First-principles data

crystal  space group  case  method  remark  result  expt.
RuRhPtAl3  Amm2  -  HSE12  -  volume 13.3 Å³ per atom  -
Th2HfO3I6  No. 8  -  r2SCAN+D3(BJ)  -  mean distance from Th to its 3 nearest neighbours 2.353 Å; mean distance from Hf to its 3 nearest neighbours 2.088 Å  -
Pb4AsSbBr2  No. 10  -  PET-OMat-S (machine-learned potential)  -  lowest optical phonon at the zone centre (negative if imaginary) 20.43 cm⁻¹  -
Cu3Sb  No. 194  -  HSE06 hybrid DFT  doubtful: it includes the strain energy of another functional's geometry  formation energy -0.02 eV per atom  Cu3Sb (phase not stated): formation enthalpy = -2.5 kcal/mol (298 K)
Ag2PbBr4  C2/m  -  r2SCAN meta-GGA  doubtful: it relaxed to a cell whose proportions differ from the given one's by over 8%  transverse speed of sound in a polycrystal 1.006 km/s; elastic Debye temperature 107.0 K  -
CuCr2MnN  No. 123  -  r2SCAN meta-GGA  -  lowest optical phonon at the zone centre (negative if imaginary) 154.6 cm⁻¹  -
HgCd2Mg3Se6  No. 156  -  r2SCAN meta-GGA  -  volume 27.7 Å³ per atom  -
Sn2Cd2P3Sb  No. 5  -  r2SCAN meta-GGA  -  volume 27.6 Å³ per atom  -
Cd3HgSTe3  No. 38  -  Stillinger-Weber (force field)  without LO-TO splitting  highest zone-center phonon 322 cm⁻¹  -
Na2CsAs  No. 225  -  AM05  -  Young's modulus (Hill average) 24.20 GPa; Poisson's ratio (Hill average) 0.309  -
SnHgSTe  No. 12  fixed PbSnSTe cell  r2SCAN meta-GGA  -  density of states within about 0.2 eV of the Fermi level 0.463 states/eV per atom  -
Sn2Be2PAs3  No. 5  +1.5% (001) biaxial strain  rMS-RPBEl  -  volume 22.5 Å³ per atom  -